## Sr3MgN (Pm-3m), O substituting for N, 1 in 8
HISS results
density of electronic states g(E) within roughly 0.4 eV on either side of the Fermi level: 0.576 states/eV per atom

## La3Co2In4 (P3), Zn substituting for In (next to 3 In and 6 La), 1 in 12
r²SCAN+SOC results
remark: doubtful: a reported test of magnetic order or of stability may not show what is said of it
density of electronic states g(E) within roughly 0.4 eV on either side of the Fermi level: 0.779 states/eV per atom